Within AM05, the (11-20) surface of wurtzite AlP (P63mc) (3.9 Å film) is found to have an ionization energy of 5.8 eV.
A nanosheet of AsSbCl3I3 (P3) (number of layers: 2) was studied in r²SCAN+D3(BJ) (remark: doubtful), where its ionization energy equals 7.0 eV.
Within PBEsol, the ordered Hf0.5Ti0.5O2 (100) surface (P2_1) (4.9 Å thick layer) is found to have an ionization energy of 7.4 eV.
The (010) surface of InAl2P3 (Imm2) (17.8 Å film) was studied in PBE+D3(BJ), where its ionization energy equals 5.6 eV.